Computed values

HSE06 on r²SCAN geometries run on 4H-SiC (P63mc) doped with titanium to 3.0×10²¹ cm⁻³ (6.25% of the carbon sites), periodically repeated neutral dopants, k site coordinated by 4 Si, r2SCAN lattice constants of the pristine host, site symmetry m, no SOC (remark: not checked against measurements; the structure may be peculiar to so small a cell) finished: computed mean energy of the third-lowest Ti d level in the gap (above the valence band edge) = 2.57 eV, computed bottom of the third-lowest Ti d level in the gap (above the valence band edge) = 2.55 eV, computed top of the third-lowest Ti d level in the gap (above the valence band edge) = 2.62 eV, filling of the third-lowest Ti d level in the gap = 100 %, share on Ti of the third-lowest Ti d level in the gap = 54 %